Formula & Symmetry & Case & Theory & Remark & ¹⁷⁷Hf A-tensor eigenvalue of smallest magnitude [MHz] & Intermediate-magnitude principal value of the ¹⁷⁷Hf hyperfine tensor [MHz] & Hafnium-177 hyperfine interaction tensor eigenvalue farthest from zero [MHz] \\
\hline
monoclinic hafnium dioxide & P2₁/c & interstitial iron, charge -1, spin 1/2, about C1 symmetry, nucleus: Hf with 7 O at 2.05 to 2.30 Å and 1 Fe at 2.62 Å, 2.62 Å from the atom with the most spin & hybrid DFT (HSE06) & hardly checked against measurements for such a metal; the orbital term is left out, and may be large; the isotropic part lacks core polarization & -17.9 & -20.5 & -29.2 \\